Calculated properties

aqueous cleavage of the Si-Si bond of Si(BH3⁻)(SiH3)(OH)-SiH3 (a cluster model of silicon with boron) by OH⁻, microsolvated by 3 extra waters, 1 mol/L etchant, direct reaction without forming an adduct, not the most favorable path found; LC-ωPBE-D3(BJ)/SMD//B3LYP-D4 (remark: this method missed its lab check; continuum solvation is poor at so high a charge); Gibbs energy barrier at 25 °C (largest rise from the reactants or any minimum reached first): 87.1 kJ/mol
A-La2O3, Zn_{La}, N↑ − N↓ equivalent to 1 μB at q = -2 and 0 μB at q = -3; DFT-r2SCAN (remark: one charge is never the lowest (negative U); the carrier changes its orbital on the way; the host also self-traps holes; such barriers missed their lab check, and real ones can be far lower); classical capture barrier from the configuration-coordinate curves (hole capture at charge -3): 1.39 eV; Marcus capture barrier (hole capture at charge -3): 1.12 eV